DFT results

[HSE06 hybrid DFT] ZnPb2SeF4 (Pmn21, orthorhombic): calculated energy band gap = 3.15 eV